First-principles data

Task: estimate the r²SCAN+rVV10//rev-vdW-DF2 result for the reaction (MeCp)* + O* → cyclo[C(CH2)CHCHCHCH]* + OH* on Ir(111) (remark: not checked against measurements).
Answer: reaction energy (each species adsorbed separately) -0.33 eV

Task: estimate the PBE0-D3(BJ) on r²SCAN+rVV10 geometries result for the reaction P=O + NH3 → P(NH2)-OH of one molecule with one P=O bond in borophosphosilicate glass with a 3:2:14 molar ratio of boron to phosphorus to silicon (model composition Si28B6P4O75) (selected typical bond: 1.45 Å, bonds from target P to O: 1.45, 1.56, 1.57 and 1.58 Å, coordination of the double-bond O: 1 P) (remark: the same calculation in r2SCAN+rVV10 missed its lab check on reaction energies; the glass is a bond-switching model).
Answer: reaction energy (from the free gas and the empty glass, negative if favourable) 0.55 eV

Task: estimate the PBE0-D3(BJ) on r²SCAN+rVV10 geometries result for the reaction Si-O + HF → Si-F + H-O of one molecule with one Si-O bond in glassy Zn2SiO4 (for cleavage of an individual 1.64 Å Si–O bond chosen for a low-lying transition state, target Si bearing 4 O, departing O shared by 1 Si and 2 Zn at 108° and 125° to that bond) (remark: the same calculation in r2SCAN+rVV10 missed its lab check on reaction energies; a learned potential made the glass; other bonds change too; the search is unsure in glasses with a metal; includes a lasting rearrangement of the glass).
Answer: reaction energy (from the free gas and the empty glass, negative if favourable) -0.36 eV

Task: estimate the RPBE//rev-vdW-DF2 result for the reaction Ti(N(CH3)2)2(NH2)* → Ti(N(CH3)2)2(NH)* + H* on N/Ti-terminated TiN(100) (remark: this method puts whole depositions too far uphill).
Answer: reaction energy (each species adsorbed separately) 0.18 eV

Q: What does ωB97M-V//r²SCAN+rVV10 give for the reaction O-H* + MoO2Cl2 → O-MoO2Cl* + HCl on amorphous Ta2O5 with 4.7 OH per nm² (1.27 nm² cell) (remark: not checked against measurements; one patch of a glass that a learned potential made; other bonds change too; the slab has a lower form)?
A: The reaction energy (from the separated reactants to the adsorbed products) is -1.23 eV, the reaction energy (from the separated reactants to the separated products) is -0.89 eV and the desorption energy of the gaseous product is 0.34 eV.

Q: What does RPBE//rev-vdW-DF2 give for the decomposition SiCl3I* → SiCl3* + I* over MnP-structured RhSi (011), Si termination, axes b < a < c (remark: not checked against measurements)?
A: The reaction energy (each species adsorbed separately) is -0.79 eV.

Q: What does optB88-vdW//rev-vdW-DF2 give for TiCl2* dissociation into TiCl* and Cl* on the Si-terminated C49-TiSi2(021) surface (a < c < b) (remark: this method puts whole depositions too far uphill)?
A: The reaction energy (each species adsorbed separately) is -0.30 eV.

Q: What does optB88-vdW//rev-vdW-DF2 give for dissociation of adsorbed SiHCl2 into SiCl2* and H* on Si-terminated Mo5Si3(110) (remark: not checked against measurements)?
A: The reaction energy (each species adsorbed separately) is -0.11 eV.

Q: What does optB88-vdW//rev-vdW-DF2 give for the surface step Al(Me-amd)I2* → AlI2* + Me-amd* on the Al/Ni-terminated NiAl(110) surface (Me-amd: N,N'-dimethylacetamidinate) (remark: this method puts whole depositions too far uphill)?
A: The reaction energy (each species adsorbed separately) is 0.34 eV.

Q: What does rev-vdW-DF2//r²SCAN+rVV10 give for the reaction [C11H19O2]* + Ru(tmm)(CO)3 → [C11H19O2]Ru(tmm)(CO)2* + CO (Ru(tmm)(CO)3 = tricarbonyl(trimethylenemethane)ruthenium) at a full inhibitor layer of 2,2,6,6-tetramethyl-3,5-heptanedione (enol) (bound by Hthd → C11H19O2* + ½ H2; 1.3 per nm²) on bare Cu(111) surface (surface cell area 1.48 nm²) (remark: not checked against measurements)?
A: The reaction energy (from the separated reactants to the adsorbed products) is 0.83 eV and the reaction energy (from the separated reactants to the separated products) is 1.29 eV.

Q: What does ωB97M-V//r²SCAN+rVV10 give for the reaction O-H* + Ru(tmm)(CO)3 → O-Ru(CO)3(tmm·H)* (Ru(tmm)(CO)3 = tricarbonyl(trimethylenemethane)ruthenium) at a full inhibitor layer of methanesulfonic acid (bound by MeSO3H + OH* → CH3SO3* + H2O; 3.4 per nm²), less one molecule per cell, on amorphous SiO2 with 4.1 OH/nm² (surface cell area 1.45 nm²) (remark: not checked against measurements; one patch of a glass that a learned potential made; the slab has a lower form)?
A: The reaction energy (from the separated reactants to the adsorbed products) is -0.28 eV.

Q: What does HSE06-D3(BJ)//r²SCAN+rVV10 give for the reaction SiH2Cl* → SiH2* + Cl* (decomposition of an adsorbed fragment; the group's Cl moves to a surface Si atom that is two bonds from its site, and its Si atom bonds to a surface Si atom that is bonded to its site) at neighbouring atoms of two dimers in one row (Si-SiH2Cl and Si-Cl) on clean Si(001)-(2×1) apart from the reaction site (2.36 nm² supercell) (remark: not checked against measurements; its electronic state is in doubt)?
A: The reaction energy is -0.71 eV.

Q: What does optB88-vdW//rev-vdW-DF2 give for CH2NH* → CHNH* + H* on the Ni/Si-terminated NiSi(010) surface (lattice parameters b < a < c) (remark: not checked against measurements)?
A: The reaction energy (each species adsorbed separately) is 0.31 eV.

Task: estimate the optB88-vdW//rev-vdW-DF2 result for cyclo[CH(O)CHCHCHCHCH]* → cyclo[CCHCH(O)CHCHCH]* + H* on Ru(0001) (remark: not checked against measurements).
Answer: reaction energy (each species adsorbed separately) 0.39 eV

Q: What does r²SCAN+rVV10 give for the reaction MoO2Br2 → MoOBr2* + O* on bare Co(0001) surface (surface cell area 0.84 nm²) (remark: not checked against measurements)?
A: The reaction energy (from the separated reactants to the adsorbed products, with the surface annealed) is -2.50 eV.

Task: estimate the r²SCAN+rVV10 result for the reaction [C5H4N]* + Mo(NtBu)2(NMe2)2 → NMe2* + [C5H4N]Mo(NtBu)2(NMe2)* (Mo(NtBu)2(NMe2)2 = bis(tert-butylimido)bis(dimethylamido)molybdenum) at a full inhibitor layer of pyridine (bound by pyridine → C5H4N* + ½ H2; 4.6 per nm²), less one molecule per cell, on bare Mo(110) surface (surface cell area 1.54 nm²) (remark: not checked against measurements).
Answer: reaction energy (from the separated reactants to the adsorbed products) 0.91 eV

Q: What does r²SCAN+rVV10 give for the etch step *Ti + *OH + HF(g) + NH3(g) → *Ti-F + H2O(g) + NH3(g) (HF turning OH into H2O, with NH3 as the proton's relay) on hydroxylated anatase TiO2(001), with 4.7 terminal OH per nm² (1.28 nm² supercell) (remark: not checked against measurements)?
A: The reaction energy (from the separated reactants to the separated products) is -0.39 eV and the reaction energy (from the separated reactants to the separated products, at the best site found) is -0.47 eV.

Q: What does RPBE//rev-vdW-DF2 give for the reaction Ir(acac)* + H* → Ir* + Hacac* on Al/Ir-terminated IrAl(110) (Hacac: acetylacetone (enol), acac: acetylacetonate) (remark: this method puts whole depositions too far uphill)?
A: The reaction energy (each species adsorbed separately) is 0.54 eV.

Q: What does rev-vdW-DF2//r²SCAN+rVV10 give for the reaction O-H* + Ru(tmm)(CO)3 → O-Ru(CO)3(tmm·H)* (Ru(tmm)(CO)3 = tricarbonyl(trimethylenemethane)ruthenium) at a full inhibitor layer of bis(dimethylamino)dimethylsilane (bound by SiMe2(NMe2)2 + H* → SiC4H12N* + C2H7N; 1.9 per nm²) on disordered RuO2 layer on Ru(0001), with 3.8 OH per nm² (a model of ruthenium's native oxide) (surface cell area 1.57 nm²) (remark: not checked against measurements; its electronic state is in doubt; one patch of a glass that a learned potential made; other bonds change too)?
A: The reaction energy (from the separated reactants to the adsorbed products) is 0.92 eV.

Q: What does r²SCAN+rVV10 give for the reaction Si-N + H2 → Si-H + H-N of one molecule with one Si-N bond in hydrogenated amorphous silicon nitride (SiN:H) with 20% H (modelled as Si44N62H26) (at one 1.88 Å bond picked for a low transition state, with the attacked Si bonded to 4 N, and the leaving N to 3 Si at angles of 119° and 129° to the bond) (remark: this method missed its lab check on reaction energies; the glass is a bond-switching model; counted from a lower form of the glass)?
A: The reaction energy (from the free gas and the empty glass, negative if favourable) is -0.64 eV.

Q: What does r²SCAN on r²SCAN+rVV10 geometries give for the reaction Zr-O + HCl → Zr-Cl + H-O of one molecule with one Zr-O bond in glassy ZrO2 (breaking one 1.94 Å bond picked so that both TS and product lie low in energy, where the target Zr has 6 bonds to O and the outgoing O has 2 to Zr meeting at 150°) (remark: the same calculation in r2SCAN+rVV10 missed its lab check on reaction energies; a learned potential made the glass; other bonds change too; the search is unsure in glasses with a metal; the molecule falls apart with no barrier; includes a lasting rearrangement of the glass)?
A: The reaction energy (from the free gas and the empty glass, negative if favourable) is -0.30 eV.

Q: What does rev-vdW-DF2 give for SiF4* ⟶ SiF3* + F* at the Si-terminated (011) facet of IrSi (lattice constants b < a < c) (remark: not checked against measurements)?
A: The reaction energy (each species adsorbed separately) is -1.31 eV.

Q: What does r²SCAN+rVV10//rev-vdW-DF2 give for the reaction NH2* + O* → NH* + OH* on W(110) (remark: not checked against measurements)?
A: The reaction energy (each species adsorbed separately) is 0.24 eV.

Q: What does rev-vdW-DF2 give for the reaction CH3CCH* → CH2CCH* + H* on Rh(211) (remark: not checked against measurements)?
A: The reaction energy (each species adsorbed separately) is -0.03 eV.

Task: estimate the optB88-vdW//rev-vdW-DF2 result for the decomposition of adsorbed Ni(cyclo[CCHCHCHCH])(NO) to adsorbed Ni(NO) and adsorbed cyclo[CCHCHCHCH] on the silicon-terminated (111) surface of NiSi2 (remark: this method puts whole depositions too far uphill).
Answer: reaction energy (each species adsorbed separately) 0.54 eV

Task: estimate the r²SCAN+rVV10 result for the reaction Hf(NMe2)4 → Hf(NMe2)3* + NMe2* (Hf(NMe2)4 = tetrakis(dimethylamido)hafnium) at a full inhibitor layer of aniline (bound by aniline → aniline*; 1.8 per nm²) on bare Pt(111) surface (surface cell area 1.67 nm²) (remark: not checked against measurements; other bonds change too; the inhibitors move aside, over an unknown barrier).
Answer: reaction energy (from the separated reactants to the adsorbed products) -0.65 eV

Task: estimate the r²SCAN+rVV10 result for the reaction Cl* + H* → HCl(g) (recombinative desorption) at neighbouring atoms of two dimers in one row (Si-Cl and Si-H) on otherwise H-passivated Si(001)-(2×1) surface with the first atom dimerized with a single P atom (P site unoccupied by H, 2.36 nm² periodic cell) (remark: not checked against measurements).
Answer: reaction energy (to the separated products) 3.21 eV

Task: estimate the r²SCAN+rVV10 result for the reaction Si-H + HCl → Si-Cl + H2 of one molecule with one Si-H bond in hydrogenated amorphous silicon carbonitride (SiCN:H) with 39% H (modelled as Si36N22C28H54) (at one 1.5 Å bond picked for a low transition state, with the attacked Si bonded to 1 H, 2 N and 1 C, and the leaving H to 1 Si) (remark: this method missed its lab check on reaction energies; the glass is a bond-switching model).
Answer: reaction energy (from the free gas and the empty glass, with the by-product removed to the gas, negative if favourable) -0.85 eV

Task: estimate the rev-vdW-DF2 result for the reaction CH3OH* → CH3O* + H* on Al-terminated RuAl(100) (remark: not checked against measurements).
Answer: reaction energy (each species adsorbed separately) -0.94 eV

Task: estimate the r²SCAN+rVV10//rev-vdW-DF2 result for the reaction (Cp)* → cyclo[CCHCHCHCH]* + H* on Al-terminated θ-CuAl2(001) (remark: not checked against measurements).
Answer: reaction energy (each species adsorbed separately) -0.12 eV

Task: estimate the r²SCAN+rVV10 result for the etch step *ReCl + *Cl → ReCl2(g) (the Re is an adatom, and takes Cl from the terrace) on Re(0001) bearing 3.8 terrace Cl per nm² (1.05 nm² supercell) (remark: not checked against measurements).
Answer: reaction energy (to the adsorbed products, before desorption) 0.06 eV and reaction energy (to the adsorbed product in its lowest form found) -0.02 eV

Q: What does optB88-vdW//rev-vdW-DF2 give for dissociation of adsorbed Al(CH3)2BrCl into Al(CH3)2Cl* and Br* on Al-terminated Al3Ta(110) (remark: this method puts whole depositions too far uphill)?
A: The reaction energy (each species adsorbed separately) is -0.16 eV.